Computed values

a bilayer of GaSe-type Ga2SeTe (Se-Ga-Ga-Te from the bottom) on SnSe2 in AbC AccA stacking, sites lettered from the bottom, anions in capitals, strained to a common lattice | DFT-LDA (remark: not checked against measurements; rough, as the gap is nearly or fully closed) | vertical distance between the nearest atomic planes of adjacent layers: 2.955 Å | electrostatic potential jump from the vacuum below to the vacuum above: 522.1 mV | interlayer C-mode frequency (rigid-layer approximation): 15.0 cm^-1 | rigid-layer breathing mode frequency: 27.0 cm^-1
a bilayer of GaSe-type Ga2SSe (S-Ga-Ga-Se from the bottom) on GaS in AbbA BaaB stacking, sites lettered from the bottom, anions in capitals, strained to a common lattice | DFT-LDA (remark: not checked against measurements) | vertical distance between the nearest atomic planes of adjacent layers: 3.038 Å | electrostatic potential jump from the vacuum below to the vacuum above: 209.7 mV | interlayer C-mode frequency (rigid-layer approximation): 15.6 cm^-1 | rigid-layer breathing mode frequency: 29.9 cm^-1
bilayer of GaSe-type Ga2SSe (S-Ga-Ga-Se from the bottom) in AbbA BaaB stacking, anion positions in capital letters, lowest atomic plane first | r²SCAN+rVV10 | vertical distance between the nearest atomic planes of adjacent layers: 3.274 Å | interlayer C-mode frequency (rigid-layer approximation): 13.8 cm^-1 | rigid-layer breathing mode frequency: 27.4 cm^-1
α-In2Se3-type In2S3 bilayer with AbBcA BaCcB stacking and the fourfold-coordinated cations of both layers away from the interface, under +2% biaxial strain, stacking listed bottom to top, anions in uppercase | optB86b-vdW (remark: not checked against measurements) | vertical distance between the nearest atomic planes of adjacent layers: 2.843 Å | electrostatic potential jump from the vacuum below to the vacuum above: 3.0 mV | interlayer C-mode frequency (rigid-layer approximation): 16.6 cm^-1 | rigid-layer breathing mode frequency: 26.5 cm^-1 | electrostatic potential offset Δφ of the upper layer relative to the lower (averaged over atomic positions): 3.0 mV